Mn11CrP23N [P1] / r2SCAN (remark: the magnetic order is undecided) / maximum atomic magnetic moment μ_max: 2.70 Bohr magnetons / μ_0M_s: 0.01 T / Fermi-level spin polarization magnitude: 13 % / energy gain of the FM state over the most stable alternative spin configuration: -105 meV per magnetic atom
CdAgLiSiS4 [I-4], element: Ag / r²SCAN, initial state alone / average silver 3d5/2 XPS binding energy (initial-state estimate): 366.03 eV / largest initial-state Ag 3d5/2 core-level shift between any two sites: 0.00 eV